Computed values

Crystal & Symmetry & Case & Method & Remark & Result \\
\hline
orthorhombic Ta3Ir5 & Cmmm, No. 65 & neutral Ta monovacancy (next to 10 Ir and 2 Ta), iridium-rich, 32 atoms/cell & r²SCAN & - & E_form 1.09 eV \\
rhombohedral Sc4Pt3Ga & R-3m, No. 166 & Si incorporated on the Ga sublattice, 1 out of 4 & r²SCAN & - & a-axis length 4.658 Å; c-axis length 22.94 Å; average distance from the dopant site to its 14 nearest neighbors 3.026 Å; change in cell volume per atom -0.254 % \\
cubic WMn2Si (1 1 0) & Fm-3m, No. 225 & 10.1 Å slab & WC & - & WF 4.64 eV \\
cubic YScIrNi & F-43m, No. 216 & neutral Ir on the Ni site, 32-atom host supercell & GGA-PBEsol & - & electronic DOS in a window of about ±0.4 eV centered on the Fermi energy 0.537 states/eV per atom \\
tetragonal Fe4Co4PtNi & P4mm, No. 99 & Mn incorporated on the Fe sublattice (site 1 of 4), 1 out of 16 & PBEsol+DMFT & - & max. long-lived d moment (PM state) 3.403 Bohr magnetons; largest instantaneous d-electron local moment 3.599 Bohr magnetons \\
tetragonal La4Ni3Sb8 & P-4m2, No. 115 & neutral La monovacancy (13-fold site), 30-atom cell, chemical potentials of the pure elements & HSE & doubtful: it includes the strain energy of another functional's geometry & E_form 4.69 eV \\
orthorhombic Rb2MgClBr3 (1 0 0) & Immm, No. 71 & 10.0 Å slab & r2SCAN+D3(BJ) & - & calculated lowest direct bandgap 4.713 eV \\
monoclinic KGaSe2 & C2/c, No. 15 & - & HSE & - & atomic volume 31.1 Å3/atom \\
monoclinic ordered GaTa0.75Nb0.25O4 & C2, No. 5 & - & r²SCAN & - & atomic volume 10.7 Å3/atom \\
triclinic diniobium pentoxide & P-1, No. 2 & Ge incorporated on the Nb sublattice, 1 out of 8 & r²SCAN & - & calculated HOMO-LUMO energy gap ΔE_HL 1.364 eV \\
Y2CuGeBi & P63/mmc & neutral Bi-on-Cu antisite, 30-atom cell & HISS & - & electronic DOS in a window of about ±0.4 eV centered on the Fermi energy 0.213 states/eV per atom \\
rhombohedral Hg2Zn5S6Te & R3m, No. 160 & neutral S monovacancy (site 5 of 6), 42-atom host supercell & r²SCAN & - & average outward relaxation of the first-neighbor shell around the defect -0.175 Å; largest displacement of a host atom 0.653 Å \\
tetragonal Ni12Sn3Sb & P4/mmm, No. 123 & - & LDA & doubtful: it includes the strain energy of another functional's geometry & heat of formation -0.13 eV atom⁻¹ \\
InSiTe3 & P-31m & Pt substituting for Si, 1 in 6 & LDA & doubtful: it includes the strain energy of another functional's geometry & substitutional energy 0.51 eV \\
tetragonal Ca2Ir3ZnGa4 & P-4m2, No. 115 & neutral Ga on the Ir site (4-fold site), 30-atom host supercell & GGA-PBEsol & - & electronic DOS in a window of about ±0.4 eV centered on the Fermi energy 0.433 states/eV per atom \\
rhombohedral AgCu & R-3m, No. 166 & Cd incorporated on the Ag sublattice (site 3 of 3), with 20% cadmium & r2SCAN+SOC & - & electronic DOS in a window of about ±0.4 eV centered on the Fermi energy 0.275 states/eV per atom \\